We ran band alignment in G0W0 (on r2SCAN's bands) on the (100) surface of CsAl3Sb2Te2 in I-4m2 and found that its quasiparticle ionisation energy (IE) from G_0W_0 is 5.39 eV and its G0W0 electron affinity is 3.14 eV.
We ran DFT (r2SCAN) on a (021) slab of CoCu₂In₃ intermetallic in Cmmm and found that its vacuum work function is 4.3 eV.
We ran DFT (r2SCAN) on ThAu2TlAl in P4/nmm and found that its density is 12.83 g cm⁻³, its E_hull (compound itself excluded from the hull) is 65 meV atom⁻¹, its crystal binding energy relative to isolated atoms is 4.25 eV atom⁻¹ and its Fermi-level density of states is 0.42 per eV per atom.
We ran PBEsol (on a learned potential's structures, which DFT didn't relax again where its forces were small, with any size correction from that potential's own relaxations) on KNa₂SbO₄ in P2/c (ion: O, by: vacancy, directions: 1) (remark: here with no correction for the supercell's size) and found that its E_m(V_O) along the lowest-barrier path is 0.64 eV.